Calculated properties

Q: What does r²SCAN-D4//ωB97X-D3(BJ) give for the gas-phase ion-pair formation e⁻ + Mo(C2Me2)(CO)5 → Mo(CO)5⁻ + MeC≡CMe⁺ + e⁻ (C2Me2: 2-butyne) (remark: not checked against measurements)?
A: The thermochemical reaction threshold ΔE(0 K) is 7.97 eV.

Q: What does DD-r²SCAN give for bromine replacing oxygen (Br_O) in bixbyite In2O3 [Ia-3] (net spin 0 μB at charge +3 and 1 μB at charge +2) (remark: such values missed their lab check)?
A: The 1D effective phonon energy ħΩ, charge +3, +3/+2 CCD is 35 meV, the lattice relaxation energy in charge state +2, starting from the relaxed structure of charge state +3 is 2.23 eV, the dimensionless Huang–Rhys coupling constant S for the defect relaxing in charge state +2 from its charge +3 geometry is 100, the 1D effective phonon energy ħΩ, charge +2, +3/+2 CCD is 21 meV and the FWHM at 0 K of the luminescence from electron capture by a centre of charge +3 is 0.51 eV.

Q: What does DD-r²SCAN give for a magnesium–magnesium defect pair (Mg_Si–Mg_Si) in 4H-SiC (on the hexagonal site of Si and the quasi-cubic site of Si, net spin 3 μB at charge -1 and 2 μB at charge -2, in a metastable form at charge -2) (remark: the spin is unsure; the pair isn't bound at some charges; such values missed their lab check)?
A: The FWHM at 0 K of the luminescence from electron capture by a centre of charge -1 is 0.43 eV.

Task: estimate the DD-r²SCAN result for titanium replacing zinc (Ti_Zn) in Se1 Zn1 (in its lowest form at each charge) (remark: not checked against measurements).
Answer: one third of the trace of the isotropic elastic dipole tensor, Tr(P)/3, in the 0 charge state (positive if the defect expands the lattice) 3.8 eV